Calculated properties

Formula	Space group	Functional	Result
tetragonal CuAl₂Se₄	I4̄2m	DFT-r2SCAN	electrons per atom (filled shells, Cu 3d) 9.6; band centre from the Fermi level (filled shells, Cu 3d) -1.91 eV; electrons per atom (filled shells, Al 3p) 1.7; electrons per atom (filled shells, Se 4p) 4.6; band centre from the Fermi level (filled shells, Se 4p) -2.75 eV
K2ScF5	C2/m	DFT-r2SCAN	electrons per atom (filled shells, K 3p) 6.0; band centre from the valence band top (filled shells, K 3p) -9.21 eV; electrons per atom (filled shells, Sc 3d) 1.1; band centre from the valence band top (filled shells, Sc 3d) -1.67 eV; electrons per atom (filled shells, F 2p) 5.7; band centre from the valence band top (filled shells, F 2p) -0.91 eV